First-principles data

Q: What does DFT-r2SCAN give for V_O + H near the interface of a-Al2O3 on bixbyite In2O3(001) (depth in a-Al2O3 = 1.2 Å, relative to interface 1) (remark: one site in one model; the passivant doesn't stay bonded at the defect; its depth differs with its charge; this method missed its lab check)?
A: The O–H bond length in charge state +3 is 0.974 angstrom, the ν̃_harm(O-H), charge state +3 is 3570 cm^-1, the anharmonic O–H stretching frequency, charge state +3 is 3344 cm^-1, the harmonic O-D stretch wavenumber at charge state +3 is 2599 cm^-1 and the anharmonic O-D LVM wavenumber, q = +3 is 2479 cm^-1.

Q: What does RPBE//r2SCAN+rVV10 give for the removal of one surface atom as H2O(g) on (-111) surface of monoclinic ZrO2, bare at first, then loaded with 5.3 HCl per nm² (surface unit cell of 1.33 nm²) (remark: not checked against measurements; a rebuilt layer, which a real surface needn't reach; an upper bound)?
A: The lowest removal energy found among the sites, with any ligands supplied by the surface is 0.83 eV.

Q: What does DFT-HSE06 give for tetragonal (P42/nmc) HfO2 with Sm on 12.5% of the cation sites and compensating vacancies on 3.12% of the O sites (stress-free, one quasi-random Hf28Sm4O62 cell) (remark: the same calculation in r2SCAN+rVV10 missed its lab check; the tetragonal cell is distorted, and is tetragonal only on average; nearer to cubic than to tetragonal)?
A: The εr^S (static, mean) is 30.0, the smallest principal component of the clamped static dielectric tensor is 24.4, the intermediate principal value of the clamped static dielectric tensor is 29.1 and the maximum principal static dielectric constant, strain-clamped is 36.6.

Q: What does r2SCAN + a Boltzmann size-effect model give for 9R Li (space group R-3m) ((0001) single crystal, in-plane transport perpendicular to [11-20], fully diffuse surface scattering (p = 0)) (remark: not checked against measurements)?
A: The resistivity of a 5 nm wide square wire at 295 K is 32.1 uOhm cm, the resistivity of a 10 nm wide square wire at 295 K is 20.3 uOhm cm and the resistivity of a 20 nm wide square wire at 295 K is 14.5 uOhm cm.

Q: What does optB88-vdW//rev-vdW-DF2 give for SiClI3 adsorbed on Si-terminated NiSi2(111) (remark: the same calculation in rev-vdW-DF2 missed its lab check on binding energies)?
A: The adsorption Gibbs free energy ΔG_ads(T, p) at T = 200 °C and p = 10 Pa, harmonic approximation is 0.51 eV, the adsorption Gibbs free energy ΔG_ads(T, p) at T = 300 °C and p = 10 Pa, harmonic approximation is 0.78 eV and the adsorption Gibbs free energy ΔG_ads(T, p) at T = 400 °C and p = 10 Pa, harmonic approximation is 1.05 eV.

Task: estimate the ωB97X-D3(BJ) result for gaseous Hf(NMe2)(OH)3 (name: (dimethylamido)trihydroxohafnium).
Answer: Hirshfeld charge on Hf 0.83 e, Hirshfeld charge on the NMe2 ligand -0.16 e and Hirshfeld q(OH) per ligand -0.22 e

Q: What does optB88-vdW//rev-vdW-DF2 give for the reaction of adsorbed H2O with adsorbed F to form adsorbed HF and adsorbed OH on the Si-terminated (112) surface of WSi2 in the tetragonal structure (remark: not checked against measurements)?
A: The reaction energy relative to isolated adsorbed species, without coadsorbate interactions is 0.54 eV.

Q: What does ωB97M-V//ωB97X-D3(BJ) give for the SiF(NCO)⁺ + F dissociation pathway of isolated SiF2(NCO)⁺ (remark: not checked against measurements)?
A: The dissociation energy D_0 is 6.15 eV.

Q: What does RPBE//rev-vdW-DF2 give for the reaction Rh(C2H4)2(Cp)* → Rh(C2H4)(Cp)* + C2H4* on Al/Rh-terminated RhAl(110) (remark: only an estimate, as no saddle converged)?
A: The ETS − E(gas-phase reactant) is 1.64 eV.

Task: estimate the r2SCAN-D4//ωB97X-D3(BJ) result for the gas-phase dissociation PMe2(NHtBu) → PMe(NHtBu) + CH3 (remark: not checked against measurements).
Answer: 0 K bond dissociation energy 2.65 eV

Q: What does r2SCAN+rVV10 give for the reaction [C4H7O2]* + MoCl5 → Cl* + [C4H7O2]MoCl4 at a full inhibitor layer of butanoic acid (bound by nPrCOOH + OH* → C4H7O2* + H2O; 3.4 per nm²), less one molecule per cell, on a-SiO2 with a surface OH coverage of 4.1 per nm² (1.45 nm² surface unit cell) (remark: not checked against measurements; one patch of a glass that a learned potential made; the slab has a lower form)?
A: The saddle-point energy relative to the isolated reactants is 0.71 eV, the ΔE‡ (from the adsorbed state) is 1.89 eV, the energy of the adsorbed products relative to the separated reactants is -0.80 eV and the ΔE, separated reactants → separated products is 0.14 eV.

Task: estimate the RPBE ΔSCF on r2SCAN+rVV10 geometries result for a Sn atom (in C6H20N3Sn, which has no bond to the surface; bonded to 3 N) of reacted Sn(NMe2)4 (split into C6H20N3Sn (with H2 from the slab, with no bond to the surface) and C2H7N (with H from the slab, with no bond to the surface)) on (111)-oriented TiN with O on every N site of the next growth layer and H attached to one of every three such O atoms (adsorbate coverage of 1.08 per nm²) (remark: its lab check passed, but had no case like this; an idealized termination; its calibration, in a metal, may not carry over; other products may be lower; the hole is probably overscreened in this small cell; a charge-transfer final state, so the main line may lie higher).
Answer: BE(Sn 3d5/2) relative to the Fermi edge with single-line experimental calibration 486.51 eV

Q: What does HSE06+rVV10 on r2SCAN+rVV10 geometries give for one Al atom on a free-standing 1H-MoTe2 monolayer with a top-bottom Te vacancy pair at the closest possible separation (remark: not checked against measurements; may not be converged; leaving the opening costs more)?
A: The trans-sheet penetration energy barrier measured from the deepest adsorption or binding site is 1.24 eV.

Task: estimate the HSE06 on r2SCAN geometries result for a Ga atom (bonded to 4 O at 1.81 to 1.86 Å) in amorphous phase of In-Ga-Zn-O with 2:2:1 cation stoichiometry (pristine, quenched model 1) (remark: such values missed their lab check; a learned potential made the glass; the sign means little, as η is near 1).
Answer: quadrupole interaction constant C_Q of the ⁷¹Ga nucleus -18.8 MHz

Task: estimate the ωB97M(2)//PBE0-D3(BJ) result for the gas-phase reaction Zr(OH) → Zr + OH (remark: not checked against measurements; spin-orbit coupling is treated only roughly; a ground state's spin is unsure).
Answer: reaction enthalpy for bond cleavage at 298 K 508.0 kJ/mol

Q: What does r2SCAN on HSE06 geometries give for Si on N's site in wurtzite AlN (space group P63mc) (charge 0, spin 1/2, about C1 symmetry, nucleus: N with 4 Al at 1.87 to 1.89 Å, 3.13 Å from the atom with the most spin)?
A: The e²Qq/h (¹⁴N) is -0.54 MHz and the Voronoi spin population of the atom is 0.029 electrons.

Task: estimate the optB88-vdW//rev-vdW-DF2 result for AlH(CH3)Cl* dissociation to AlH(CH3)* + Cl* on the NiAl(110) surface exposing both Al and Ni (remark: the same calculation in rev-vdW-DF2 missed its lab check).
Answer: activation energy from the adsorbed reactant 0.62 eV and ETS − E(gas-phase reactant) -1.25 eV

Task: estimate the LAK on r2SCAN geometries result for a Ga atom (bonded to 4 O; 2.51 Å from the defect) at an O vacancy (charge +2; the missing O was bonded to 1 In, 1 Ga and 1 Zn; nearest metals In at 1.9 Å, Zn at 2.0 Å, Ga at 2.5 Å, Ga at 3.1 Å and Ga at 3.3 Å) in amorphous InGaZnO4 (cooled at 270 K/ps) (remark: such values missed their lab check; a learned potential made the glass).
Answer: quadrupole interaction constant C_Q of the ⁷¹Ga nucleus 20.8 MHz

Task: estimate the HSE06 on r2SCAN+rVV10 geometries result for layered hexagonal (held flat) Al0.75Sc0.25N with Ga on 33.3% of the cation sites (stress-free, one quasi-random Al20Ga16Sc12N48 cell) (remark: not checked against measurements).
Answer: ΔE_VBM with respect to the wurtzite phase (aligned at anion sites) 1.10 eV and conduction band minimum relative to that of the wurtzite phase, anion-aligned -0.07 eV

Task: estimate the detailed balance with unit sticking on rev-vdW-DF2 result for SiCl3CH3 adsorbed on Si-terminated IrSi(011) (axes b < a < c) (remark: this method missed its lab check on binding energies).
Answer: common logarithm of the desorption rate coefficient k_des in s⁻¹ at 200 °C 11.5, common logarithm of the desorption rate coefficient k_des in s⁻¹ at 300 °C 12.2 and common logarithm of the desorption rate coefficient k_des in s⁻¹ at 400 °C 12.7

Task: estimate the rev-vdW-DF2 result for Hf4Al3 (space group P6/mmm).
Answer: maximum phonon frequency without non-analytical term correction (NAC) 411 cm^-1, E_ZPE 0.033 eV atom⁻¹ and S_vib at 298 K per mole of formula units 233.7 J/(mol K)

Task: estimate the RPBE result for off-center O on the Si site in ZrSi2 (space group Cmcm) (Si 4c site with nearest-neighbor Si at 2.60 Å) (remark: not checked against measurements).
Answer: formation energy relative to the most stable O site in the extreme Zr-rich limit, where a native defect has zero formation energy 0.76 eV, formation energy relative to the most stable O site in the extreme Si-rich limit, where a native defect has zero formation energy 1.71 eV and relative formation energy of O (most stable site = 0) at chemical potentials midway between the two limits 0.76 eV

Q: What does ωB97M-V//PBE0-D3(BJ) give for the gas-phase reaction Zr(OiPr)4 → ZrH(OiPr)3 + Me2CO (remark: not checked against measurements)?
A: The molar enthalpy of reaction, Δ_rH_m, at 298 K is 212.3 kJ/mol, the ΔG (298 K, 1 bar) is 165 kJ/mol, the ΔG (500 K, 1 bar) is 130 kJ/mol and the ΔG (700 K, 1 bar) is 95 kJ/mol.

Task: estimate the DFT-r2SCAN result for W substituting for Si at the (112)[1-10] symmetric tilt grain boundary in C11b MoSi2 (one solute atom per 0.82 nm²) (remark: not checked against measurements).
Answer: Rice-Wang strengthening energy per solute atom (positive = strengthening, negative = embrittling), solute in its most stable site on either fracture surface 0.08 eV, Δ(2γ_int), solute at its most stable site on either fracture surface 0.02 J m-2 and free surface segregation energy E_seg (bulk MoSi2 substitutional reference, solute in its lowest-energy site on either fracture surface, exothermic negative) -2.44 eV

Task: estimate the r2SCAN+rVV10 result for anion-substituted WZ ZnO ([Se] = 8.33% of anions) (Zn48O44Se4 supercell, zero stress) (remark: not checked against measurements).
Answer: vL along c at constant D 6.34 km/s

Task: estimate the r2SCAN+rVV10//rev-vdW-DF2 result for W(110) with adsorbed CCHCHCO (remark: the same calculation in rev-vdW-DF2 missed its lab check).
Answer: formation energy w.r.t. CH4(g) + H2O(g) + H2(g) 2.56 eV

Task: estimate the DFT-r2SCAN result for oxygen vacancy in amorphous In–Ga–O (In:Ga = 1:2) (sample #5 (180 atoms), Fermi level at the CBM, relative to ½O2) (remark: a learned potential made the glass; not checked against measurements).
Answer: E_f at the most stable site (q = +2) 2.23 eV and E_f at the most stable site (q = 0) 2.97 eV

Q: What does DFT-r2SCAN give for tetragonal (P42/nmc) Hf0.5Zr0.5O2 co-doped with 6.25 at.% Gd and 6.25 at.% Ta (cation basis) (zero stress, one Hf14Zr14Gd2Ta2O64 special quasirandom structure (SQS)) (remark: the same calculation in r2SCAN+rVV10 missed its lab check; the tetragonal cell is distorted, and is tetragonal only on average; linear only in small fields)?
A: The εr^S (static, mean) is 54.4, the smallest principal component of the clamped static dielectric tensor is 19.6, the intermediate principal value of the clamped static dielectric tensor is 63.2 and the maximum principal static dielectric constant, strain-clamped is 80.5.

Q: What does HSE06 on r2SCAN geometries give for a Zn atom (neighbours O at 1.98, 1.99, 2.02 and 2.09 Å; nearest metal Ga at 2.98 Å; 4.38 Å from the defect) at an O vacancy (charge +1; the missing O was bonded to 4 Zn; nearest metals Zn at 1.9 Å, Zn at 1.9 Å, Zn at 2.1 Å, Zn at 2.8 Å and Ga at 3.3 Å) in amorphous Ga-Zn oxide (Ga:Zn = 1:1) (remark: not checked against measurements; a learned potential made the glass; the isotropic part lacks core polarization; this form is never the stable one in HSE06)?
A: The isotropic value of the ⁶⁷Zn hyperfine A tensor is 13.1 MHz, the smallest-magnitude principal value of the ⁶⁷Zn hyperfine tensor is 12.5 MHz, the ⁶⁷Zn HFC tensor principal value of intermediate magnitude is 12.9 MHz and the ⁶⁷Zn hyperfine coupling Azz (largest-magnitude principal value) is 13.8 MHz.

Task: estimate the PBE0-D3(BJ) on r2SCAN+rVV10 geometries result for the reaction Al-O + NH3 → Al-NH2 + H-O of one molecule with one Al-O bond in vitreous Zr2Al2O7 (at a representative 1.85 Å Al–O bond, with the attacked Al coordinated by 6 O, and the leaving O by 2 Al and 1 Zr at 111° and 114° to that bond) (remark: barely checked against measurements; a learned potential made the glass; other bonds change too; probably about 0.2 eV too low, to judge by coupled cluster on molecules; the search is unsure in glasses with a metal; the attacked bond doesn't fully break).
Answer: barrier height ΔE‡ relative to the infinitely separated molecule and glass 2.43 eV and barrier height from the molecule's lowest-energy configuration adjacent to the bond 0.28 eV

Task: estimate the a collision-limit estimate on ωB97M(2)//PBE0-D3(BJ) result for the gas-phase reaction PCl2(OMe) → PCl2 + OMe (remark: not checked against measurements).
Answer: log10 of the upper-bound first-order rate constant (s⁻¹) in the high-pressure limit at 200 °C -21.8, log10 of the upper-bound first-order rate constant (s⁻¹) in the high-pressure limit at 300 °C -14.7 and log10 of the upper-bound first-order rate constant (s⁻¹) in the high-pressure limit at 400 °C -9.7

Task: estimate the ωB97X-D3(BJ) result for gaseous AlF3⁺ (doublet, cation of: aluminium trifluoride).
Answer: ZPVE 0.183 eV